Calculated properties

Ge-Si bond breaking by HF(aq) in SiGe modeled as a GeH<sub>2</sub>(SiH<sub>3</sub>)-SiH<sub>3</sub> cluster, direct mechanism with no adduct intermediate, 2 additional explicit waters, etchant concentration 1 mol/L; ωB97M-V/C-PCM//B3LYP-D4 (remark: this method missed its lab check; ωB97M-V's barriers for Ge and SiGe are far above those from measured etch rates); Gibbs energy of activation at 25 °C taken as the largest increase from the reactants or any preceding minimum: 210.2 kJ/mol; log10(k<sub>Eyring</sub>/s⁻¹) per bond at 25 °C with 1 mol/L etchant: -24.0
F interstitial in amorphous In-Ga-Zn-O (In:Ga:Zn = 3:2:1), site where it relaxes to a fluoride ion in charge state -1, F coordinated to two In atoms at 2.16 and 2.26 Å, E<sub>F</sub> at the CBM, relative to ½F<sub>2</sub>; DD-PBE0 (remark: a learned potential made the glass; not checked against measurements; one site in one model); E^f (q = -1): -3.58 eV
gaseous Ru(CO)3(N2), name: tricarbonyl(dinitrogen)ruthenium; binary-encounter-Bethe (BEB) theory on G0W0 levels//ωB97X-D3(BJ) (remark: not checked against measurements); total ionization cross section at an incident electron energy of 8 eV: 0.0266 Å²; total ionization cross section at an incident electron energy of 10 eV: 0.743 Å²; total ionization cross section at an incident electron energy of 12 eV: 1.74 Å²; total ionization cross section at an incident electron energy of 15 eV: 3.05 Å²; total ionization cross section at an incident electron energy of 20 eV: 6.25 Å²; total ionization cross section at an incident electron energy of 30 eV: 11.7 Å²
Ga vacancy with added 3 H near the interface of Si3N4 on the polar faces of Al0.25Ga0.75N, within Al<sub>0.25</sub>Ga<sub>0.75</sub>N at 3.2 Å from interface 1, formed by Si<sub>3</sub>N<sub>4</sub> and the metal-polar (0001) surface of Al<sub>0.25</sub>Ga<sub>0.75</sub>N; HSE06 hybrid DFT (remark: one site in one model; this method missed its lab check); a<sub>iso</sub> (14N, atom with the most spin, q = +1): 29.8 MHz
O vacancy next to 2 substitutional N on 2 neighboring O sites, near the interface of amorphous HfO<sub>2</sub> on amorphous In<sub>2</sub>O<sub>3</sub>, d<sub>int</sub> = 5.4 Å (in a-HfO<sub>2</sub>, from interface #1); HSE06 hybrid DFT (remark: one site in one model; involves a charge at which two N have bonded as N2 or its anion; the defect moves or rebonds away from this site; this method missed its lab check); a<sub>iso</sub> (14N, atom with the most spin, q = +5): 5.6 MHz
rutile SnO2 (space group P42/mnm), Nb on Sn's site next to a vacancy of Sn, charge -2, spin 1/2, about C1 symmetry, nucleus: Sn with 6 O at 2.04 to 2.08 Å, 3.98 Å from the atom with the most spin; r2SCAN on HSE06 geometries (remark: the isotropic part lacks core polarization); isotropic ¹¹⁹Sn hyperfine coupling constant A<sub>iso</sub>: 30.9 MHz; ¹¹⁹Sn dipolar hyperfine coupling T (A∥ = a<sub>iso</sub> + 2T): -0.40 MHz
an extra Ru atom in amorphous SrTiO3, charge +4, Fermi level at mid-gap, mean over cells' lowest sites; DD-PBE0 on r2SCAN geometries (remark: not checked against measurements; a learned potential made the glass); E<sub>sol</sub> vs. isolated Ru atom: -3.19 eV
zircon-type ZrSiO<sub>4</sub>, substitutional P on the Si site neighboring a Si vacancy defect (PSi–VSi), charge 0, spin 1/2, about Cs symmetry, nucleus: Si with 4 O at 1.62 to 1.64 Å, 4.32 Å from the atom with the most spin, mean of 2 alike; HSE06 hybrid DFT (remark: the isotropic part lacks core polarization); ²⁹Si HFC A<sub>xx</sub> (principal value of smallest magnitude): 0.32 MHz; intermediate-magnitude principal value of the ²⁹Si hyperfine tensor: 0.69 MHz; ²⁹Si HF tensor principal value A<sub>ii</sub> (largest in magnitude): 0.73 MHz
sulfur interfacial diffusion at the coincidence-lattice interface of Ir(111) against Al-terminated Al<sub>2</sub>O<sub>3</sub>(0001) in its α phase, near-coincidence 3:1 cell, rotated through 30°, Al<sub>2</sub>O<sub>3</sub> layer under -1.1% and -1.1% in-plane strain; DFT (PBEsol) (remark: the same calculation in r2SCAN missed its lab check; an idealized interface; the cell's two interfaces act on each other across the thin layer); migration energy of the substitutional sulfur–iridium vacancy complex along [-101]: 2.14 eV; migration energy of the substitutional sulfur–iridium vacancy complex along [1-21]: 2.14 eV; sulfur interstitial or interstitialcy migration barrier in the [-101] direction: 1.26 eV; sulfur interstitial or interstitialcy migration barrier in the [1-21] direction: 1.26 eV
hydroxylated (001) surface of monoclinic HfO<sub>2</sub> with 7.6 bridging OH groups per nm², N atom (bonded to N) of intact adsorbed N2O, surface concentration Γ = 0.95 nm⁻²; r2SCAN on r2SCAN+rVV10 geometries; ground-state QTAIM charge of N: 0.47 e
clean GaN(10-10), Al atom (bonded to 3 Cl, and to 2 N and Ga of the surface) of intact adsorbed AlCl3, surface concentration Γ = 1.01 nm⁻²; HSE06 ΔSCF on r2SCAN+rVV10 geometries (remark: its lab check passed, but had no case like this; its calibration, in a metal, may not carry over; at best metastable, as a reacted form is lower); Al 2p3/2 binding energy (referenced to the vacuum level of the adsorbate-free surface, calibrated to one measured line): 80.02 eV
NH<sub>2</sub> on fluorinated α-Al<sub>2</sub>O<sub>3</sub>(1-102) with 8.2 nm⁻² terminal F and 8.2 nm⁻² bridging F, molecular adsorption, coverage 0.82 nm⁻²; r2SCAN+rVV10 (remark: not checked against measurements; the surface is metastable, as it has a lower form; a bond of the surface opens); adsorption energy, defined as E(adsorbate/surface) − E(surface) − E(free adsorbate): -2.08 eV